DFT results

At the DFT-HSE06 level, a Se substitutional on S (next to 2 Cd and 2 Mg) in Cd3MgS4 (P-4m2) (1 in 16) (remark: doubtful: it includes the strain energy of another functional's geometry) shows a ΔE_sub of 0.15 eV.
According to SevenNet-l3i5 (machine-learned potential), a Te substitutional on P (site 3 of 4) in In2PAs (P3m1) (1 in 12) has a ΔE_sub of -0.15 eV.
According to DFT-r2SCAN, a Si substitutional on Ga in Ga2InScN4 (C2/m) (1 in 8) has a ΔE_sub of 0.76 eV.
According to DFT-HSE06, an Au substitutional on Ag in Zn2AgMg4Sr (R-3m) (1 in 4) has a ΔE_sub of -0.95 eV.
According to DFT-HSE06, Mg substituting for Sc in ScOF (Fddd) (1 in 8) (remark: doubtful: it includes the strain energy of another functional's geometry) has a ΔE_sub of 6.03 eV.
According to DFT-PBEsol, Y substituting for Sc in a sheet of ScI3 (1 in 8) has a ΔE_sub of -0.58 eV.
At the DFT-r2SCAN level, a Zn substitutional on Ag in PtAg2F6 (R-3) (1 in 8) shows a ΔE_sub of -1.06 eV.
At the MACE-MPA-0 (machine-learned potential) level, an As substitutional on S (5-fold site) in AuLaS2 (Pbcm) (1 in 16) shows a ΔE_sub of 1.88 eV.